Formula & Symmetry & Method & Remark & Energy of mixing from Ca2Ti2SnO8 and Sr2Ti2SnO8 in the C2/m structure [meV/atom] \\
\hline
SrCaTi$_{2}$SnO$_{8}$ & Cm & rigid-ion Morse (force field) & doubtful: the cell and its end members may not have kept one structure & 9.202 \\